Relaxed structures from a DFT study of these cases:
- Ni on Si's site in CoSi2 (Fm-3m)
- Ni on Co's site in CoSi2 (Fm-3m)
- an added Ni atom in CoSi2 (Fm-3m)
- Ni on Co's site near Co on Si's site in CoSi2 (Fm-3m)

They can include metastable forms and reference structures, such as a clean host or a free molecule. Learned potentials proposed many of the starting structures, and made any amorphous part.

A periodic cell (Co64NiSi128), relaxed in r2SCAN:
193
Lattice="0 10.632 10.632 10.632 0 10.632 10.632 10.632 0" pbc="T T T"
Co 7.974 7.974 0.004
Ni 2.658 2.658 0.058
Si 1.248 1.248 1.287
Si 4.068 4.068 1.287
Si 6.65 6.65 1.331
Si 9.298 9.298 1.331
Co 2.658 2.658 2.628
Co 2.658 0.078 2.655
Co 0.078 2.658 2.655
Co 5.238 2.658 2.655
Co 2.658 5.238 2.655
Si 6.643 3.983 3.984
Si 3.983 6.643 3.984
Si 9.304 6.644 3.983
Si 6.65 6.65 3.984
Si 6.644 9.304 3.983
Si 9.298 9.298 3.984
Si 11.965 9.305 3.984
Si 9.305 11.965 3.984
Si 4.053 1.263 4.05
Si 1.263 4.053 4.05
Si 4.053 4.053 4.05
Si 11.895 11.895 4.05
Co 2.658 2.658 5.224
Co 5.34 5.34 5.339
Co 10.631 5.317 5.317
Co 7.974 7.974 5.313
Co 5.317 10.631 5.317
Co 10.608 10.608 5.339
Si 6.649 1.331 6.649
Si 3.982 3.982 6.637
Si 6.649 3.985 6.649
Si 9.304 3.981 6.646
Si 1.331 6.649 6.649
Si 3.985 6.649 6.649
Si 9.304 6.644 6.644
Si 11.967 6.644 6.646
Si 3.981 9.304 6.646
Si 6.644 9.304 6.644
Si 11.963 9.298 6.649
Si 14.617 9.298 6.649
Si 6.644 11.967 6.646
Si 9.298 11.963 6.649
Si 11.965 11.965 6.637
Si 14.614 11.965 6.637
Si 9.298 14.617 6.649
Si 11.965 14.614 6.637
Si 6.658 6.658 6.659
Si 9.29 9.29 6.659
Co 7.974 0.004 7.974
Co 7.974 5.312 7.974
Co 0.004 7.974 7.974
Co 5.312 7.974 7.974
Co 10.636 7.974 7.974
Co 15.944 7.974 7.974
Co 7.974 10.636 7.974
Co 13.29 10.644 7.965
Co 10.644 13.29 7.965
Co 15.936 13.29 7.965
Co 7.974 15.944 7.974
Co 13.29 15.936 7.965
Si 9.293 1.33 9.299
Si 6.642 3.981 9.302
Si 9.293 3.986 9.299
Si 11.947 4.001 9.296
Si 3.981 6.642 9.302
Si 6.644 6.644 9.304
Si 9.29 6.657 9.292
Si 11.962 6.655 9.299
Si 14.618 6.655 9.299
Si 1.33 9.293 9.299
Si 3.986 9.293 9.299
Si 6.657 9.29 9.292
Si 9.304 9.304 9.304
Si 11.967 9.305 9.302
Si 14.613 9.305 9.302
Si 17.275 9.304 9.304
Si 4.001 11.947 9.296
Si 6.655 11.962 9.299
Si 9.305 11.967 9.302
Si 11.961 11.961 9.306
Si 14.619 11.961 9.306
Si 17.274 11.967 9.302
Si 6.655 14.618 9.299
Si 9.305 14.613 9.302
Si 11.961 14.619 9.306
Si 14.619 14.619 9.306
Si 9.304 17.275 9.304
Si 11.967 17.274 9.302
Co 5.316 5.316 10.631
Co 10.611 5.336 10.611
Co 7.974 7.974 10.636
Co 13.29 7.97 10.641
Co 5.336 10.611 10.611
Co 10.632 10.632 10.631
Co 15.948 10.632 10.631
Co 7.97 13.29 10.641
Co 13.29 13.29 10.632
Co 18.61 13.29 10.641
Co 10.632 15.948 10.631
Co 13.29 18.61 10.641
Si 11.88 4.068 11.919
Si 4.068 11.88 11.919
Si 9.299 3.984 11.966
Si 6.644 6.644 11.966
Si 9.298 6.65 11.963
Si 11.964 6.649 11.966
Si 14.616 6.649 11.966
Si 3.984 9.299 11.966
Si 6.65 9.298 11.963
Si 9.304 9.304 11.966
Si 11.96 9.309 11.961
Si 14.62 9.309 11.961
Si 17.276 9.304 11.966
Si 6.649 11.964 11.966
Si 9.309 11.96 11.961
Si 11.961 11.961 11.96
Si 14.619 11.961 11.96
Si 17.271 11.96 11.961
Si 19.931 11.964 11.966
Si 6.649 14.616 11.966
Si 9.309 14.62 11.961
Si 11.961 14.619 11.96
Si 14.619 14.619 11.96
Si 17.271 14.62 11.961
Si 9.304 17.276 11.966
Si 11.96 17.271 11.961
Si 14.62 17.271 11.961
Si 11.964 19.931 11.966
Co 10.641 7.97 13.291
Co 15.939 7.97 13.291
Co 7.97 10.641 13.291
Co 13.29 10.633 13.29
Co 18.61 10.641 13.291
Co 10.633 13.29 13.29
Co 15.947 13.29 13.29
Co 7.97 15.939 13.291
Co 13.29 15.947 13.29
Co 18.61 15.939 13.291
Co 10.641 18.61 13.291
Co 15.939 18.61 13.291
Si 11.965 6.643 14.616
Si 9.298 6.65 14.616
Si 6.65 9.298 14.616
Si 9.304 9.304 14.615
Si 11.961 9.308 14.62
Si 14.619 9.308 14.62
Si 6.643 11.965 14.616
Si 9.308 11.961 14.62
Si 11.96 11.96 14.62
Si 14.62 11.96 14.62
Si 17.272 11.961 14.62
Si 9.308 14.619 14.62
Si 11.96 14.62 14.62
Si 14.62 14.62 14.62
Si 17.272 14.619 14.62
Si 19.937 14.615 14.616
Si 11.961 17.272 14.62
Si 14.619 17.272 14.62
Si 17.276 17.276 14.615
Si 14.615 19.937 14.616
Co 7.974 7.974 15.945
Co 13.29 7.969 15.939
Co 10.631 10.631 15.949
Co 7.969 13.29 15.939
Co 13.29 13.29 15.95
Co 18.611 13.29 15.939
Co 15.949 15.949 15.949
Co 13.29 18.611 15.939
Co 21.24 15.972 15.971
Co 15.972 21.24 15.971
Si 9.304 9.304 17.276
Si 11.967 9.304 17.278
Si 9.304 11.967 17.278
Si 11.959 11.959 17.269
Si 14.62 11.959 17.269
Si 11.959 14.62 17.269
Si 14.62 14.62 17.269
Si 17.276 14.613 17.278
Si 14.613 17.276 17.278
Si 17.276 17.276 17.276
Si 19.921 17.29 17.291
Si 17.29 19.921 17.291
Co 13.29 10.645 18.616
Co 10.645 13.29 18.616
Co 15.935 13.29 18.616
Co 13.29 15.935 18.616
Si 11.947 11.947 19.928
Si 14.633 14.633 19.928
Si 17.289 17.289 19.924
Si 19.922 19.922 19.924
Co 15.968 15.968 21.243
Co 21.243 21.243 21.243

A periodic cell (Co64NiSi127, net moment 2.3 μB), relaxed in r2SCAN:
192
Lattice="0 10.632 10.632 10.632 0 10.632 10.632 10.632 0" pbc="T T T"
Ni 0.001 0.001 0.001
Co 2.641 2.641 0.022
Co 1.339 1.339 1.339
Si 3.994 3.994 1.329
Si 6.646 6.646 1.324
Si 9.283 9.283 1.345
Co 2.641 0.022 2.641
Co 0.022 2.641 2.641
Co 5.317 2.66 2.66
Co 2.66 5.317 2.66
Co 7.974 5.316 2.657
Co 5.316 7.974 2.657
Co 10.63 7.977 2.659
Co 7.977 10.63 2.659
Si 3.994 1.329 3.994
Si 1.329 3.994 3.994
Si 3.991 3.991 3.991
Si 6.647 3.989 3.989
Si 3.989 6.647 3.989
Si 6.645 6.645 3.983
Si 9.302 6.643 3.989
Si 6.643 9.302 3.989
Si 9.298 9.298 3.997
Si 11.962 9.3 3.996
Si 9.3 11.962 3.996
Si 11.958 11.958 4.011
Co 2.66 2.66 5.317
Co 7.974 2.657 5.316
Co 5.318 5.318 5.318
Co 2.657 7.974 5.316
Co 7.971 7.971 5.319
Co 10.628 10.628 5.321
Si 6.646 1.324 6.646
Si 3.989 3.989 6.647
Si 6.645 3.983 6.645
Si 9.302 3.989 6.643
Si 1.324 6.646 6.646
Si 3.983 6.645 6.645
Si 6.644 6.644 6.644
Si 9.307 6.645 6.645
Si 11.966 6.645 6.645
Si 3.989 9.302 6.643
Si 6.645 9.307 6.645
Si 9.3 9.3 6.649
Si 11.962 9.301 6.648
Si 14.617 9.305 6.644
Si 6.645 11.966 6.645
Si 9.301 11.962 6.648
Si 11.961 11.961 6.647
Si 14.62 11.961 6.647
Si 9.305 14.617 6.644
Si 11.961 14.62 6.647
Co 5.316 2.657 7.974
Co 10.63 2.659 7.977
Co 2.657 5.316 7.974
Co 7.971 5.319 7.971
Co 5.319 7.971 7.971
Co 10.634 7.974 7.974
Co 15.946 7.973 7.973
Co 2.659 10.63 7.977
Co 7.974 10.634 7.974
Co 13.29 10.633 7.974
Co 10.633 13.29 7.974
Co 7.973 15.946 7.973
Si 9.283 1.345 9.283
Si 6.643 3.989 9.302
Si 9.298 3.997 9.298
Si 11.962 3.996 9.3
Si 3.989 6.643 9.302
Si 6.645 6.645 9.307
Si 9.3 6.649 9.3
Si 11.962 6.648 9.301
Si 14.617 6.644 9.305
Si 1.345 9.283 9.283
Si 3.997 9.298 9.298
Si 6.649 9.3 9.3
Si 9.302 9.302 9.302
Si 11.962 9.303 9.303
Si 14.619 9.303 9.303
Si 17.271 9.303 9.303
Si 3.996 11.962 9.3
Si 6.648 11.962 9.301
Si 9.303 11.962 9.303
Si 11.961 11.961 9.304
Si 14.619 11.961 9.303
Si 17.272 11.963 9.301
Si 6.644 14.617 9.305
Si 9.303 14.619 9.303
Si 11.961 14.619 9.303
Si 14.62 14.62 9.303
Si 9.303 17.271 9.303
Si 11.963 17.272 9.301
Co 7.977 2.659 10.63
Co 10.628 5.321 10.628
Co 2.659 7.977 10.63
Co 7.974 7.974 10.634
Co 13.29 7.974 10.633
Co 5.321 10.628 10.628
Co 10.632 10.632 10.632
Co 15.95 10.633 10.633
Co 7.974 13.29 10.633
Co 13.29 13.29 10.632
Co 10.633 15.95 10.633
Co 15.948 15.948 10.634
Si 9.3 3.996 11.962
Si 11.958 4.011 11.958
Si 6.645 6.645 11.966
Si 9.301 6.648 11.962
Si 11.961 6.647 11.961
Si 14.62 6.647 11.961
Si 3.996 9.3 11.962
Si 6.648 9.301 11.962
Si 9.303 9.303 11.962
Si 11.961 9.304 11.961
Si 14.619 9.303 11.961
Si 17.272 9.301 11.963
Si 4.011 11.958 11.958
Si 6.647 11.961 11.961
Si 9.304 11.961 11.961
Si 11.961 11.961 11.961
Si 14.619 11.961 11.961
Si 17.274 11.962 11.962
Si 19.911 11.972 11.972
Si 6.647 14.62 11.961
Si 9.303 14.619 11.961
Si 11.961 14.619 11.961
Si 14.619 14.619 11.962
Si 17.277 14.62 11.96
Si 9.301 17.272 11.963
Si 11.962 17.274 11.962
Si 14.62 17.277 11.96
Si 11.972 19.911 11.972
Co 10.633 7.974 13.29
Co 7.974 10.633 13.29
Co 13.29 10.632 13.29
Co 10.632 13.29 13.29
Co 15.949 13.29 13.29
Co 13.29 15.949 13.29
Co 18.61 15.944 13.292
Co 15.944 18.61 13.292
Si 9.305 6.644 14.617
Si 11.961 6.647 14.62
Si 6.644 9.305 14.617
Si 9.303 9.303 14.619
Si 11.961 9.303 14.619
Si 14.62 9.303 14.62
Si 6.647 11.961 14.62
Si 9.303 11.961 14.619
Si 11.961 11.961 14.619
Si 14.619 11.962 14.619
Si 17.277 11.96 14.62
Si 9.303 14.62 14.62
Si 11.962 14.619 14.619
Si 14.619 14.619 14.619
Si 17.278 14.617 14.617
Si 19.951 14.605 14.605
Si 11.96 17.277 14.62
Si 14.617 17.278 14.617
Si 17.276 17.276 14.617
Si 14.605 19.951 14.605
Co 7.973 7.973 15.946
Co 10.633 10.633 15.95
Co 15.948 10.634 15.948
Co 13.29 13.29 15.949
Co 18.61 13.292 15.944
Co 10.634 15.948 15.948
Co 15.947 15.947 15.947
Co 21.261 15.946 15.946
Co 13.292 18.61 15.944
Co 15.946 21.261 15.946
Si 9.303 9.303 17.271
Si 11.963 9.301 17.272
Si 9.301 11.963 17.272
Si 11.962 11.962 17.274
Si 14.62 11.96 17.277
Si 11.96 14.62 17.277
Si 14.617 14.617 17.278
Si 17.276 14.617 17.276
Si 14.617 17.276 17.276
Si 17.277 17.277 17.277
Si 19.936 17.278 17.278
Si 17.278 19.936 17.278
Co 15.944 13.292 18.61
Co 13.292 15.944 18.61
Co 21.261 18.612 18.612
Co 18.612 21.261 18.612
Si 11.972 11.972 19.911
Si 17.278 17.278 19.936
Si 19.927 19.927 19.927
Si 14.605 14.605 19.951
Co 15.946 15.946 21.261
Co 18.612 18.612 21.261
